{"compound": "Cs3AuSn4", "space_group": "R3m, #160", "method": "r2SCAN meta-GGA", "D_calc [g cm⁻³]": 4.55, "formation energy ΔEcp relative to the most competing phases [meV/atom]": 127, "E_coh [eV/atom]": 2.61}
{"compound": "Ti4TaNb2Hg", "space_group": "I4/mmm", "method": "r2SCAN meta-GGA", "net magnetization [μB/atom]": 0.3}
{"compound": "K2MnO3", "space_group": "Cmcm, #63", "method": "r2SCAN+rVV10", "net magnetization [μB/atom]": 0.0}
{"compound": "SnH4 (tin tetrahydride)", "space_group": "I41/a, #88", "method": "rev-vdW-DF2", "D_calc [g cm⁻³]": 2.40, "formation energy ΔEcp relative to the most competing phases [meV/atom]": 282}
{"compound": "YFeAl", "space_group": "R-3m, #166", "method": "r2SCAN meta-GGA", "D_calc [g cm⁻³]": 5.14, "formation energy ΔEcp relative to the most competing phases [meV/atom]": 49, "E_coh [eV/atom]": 4.40, "D(EF) [per eV per atom]": 0.53}
{"compound": "MnGa3O6", "space_group": "C2/m, #12", "method": "r2SCAN meta-GGA", "D_calc [g cm⁻³]": 4.60, "formation energy ΔEcp relative to the most competing phases [meV/atom]": 63, "E_coh [eV/atom]": 4.90}
{"compound": "Ra2LaBiO6", "space_group": "I4/m", "method": "r2SCAN meta-GGA", "enthalpy of formation [eV/atom]": -2.5}
{"compound": "FeF4 (iron(IV) fluoride)", "space_group": "I4/mmm, #139", "method": "r2SCAN+U", "D_calc [g cm⁻³]": 3.57}
{"compound": "GdYGa2Al2", "space_group": "P-6m2", "method": "r2SCAN meta-GGA", "net magnetization [μB/atom]": 0.0}
{"compound": "TiCoH3", "space_group": "Cmcm, #63", "method": "DFT (PBEsol)", "remark": "the magnetic order is undecided", "site magnetic moment (max.) [μ_B]": 0.23, "magnetisation μ0M [T]": 0.13, "abs((N_↑ − N_↓)/(N_↑ + N_↓)) at EF [%]": 14, "energy advantage of parallel spin alignment over the best alternative arrangement [meV per magnetic atom]": 1}
{"compound": "TiCo2Sn2", "space_group": "P-3m1", "method": "r2SCAN meta-GGA", "B0 [GPa]": 144}
{"compound": "ScFeSi", "space_group": "Pnma, #62", "method": "r2SCAN meta-GGA", "site magnetic moment (max.) [μ_B]": 2.43, "magnetisation μ0M [T]": 0.00, "abs((N_↑ − N_↓)/(N_↑ + N_↓)) at EF [%]": 0.0, "energy advantage of parallel spin alignment over the best alternative arrangement [meV per magnetic atom]": -40}
{"compound": "Pt6Cu2B", "space_group": "Fm-3m, #225", "method": "r2SCAN meta-GGA", "enthalpy of formation [eV/atom]": -0.2}
{"compound": "NbSn2", "space_group": "Fddd, #70", "method": "r2SCAN meta-GGA", "B0 [GPa]": 104}
{"compound": "LiAgMn2O5", "space_group": "C2/m, #12", "method": "DFT (PBEsol)", "D_calc [g cm⁻³]": 4.84}
{"compound": "TiMoBr6", "space_group": "F222", "method": "r2SCAN+rVV10", "maximum altermagnetic splitting ΔE_max [eV]": 0.08, "average altermagnetic (AM) splitting of opposite-spin bands [eV]": 0.017, "energy gain of the most stable altermagnetic configuration over the lowest non-altermagnetic one [meV per magnetic atom]": 3.7}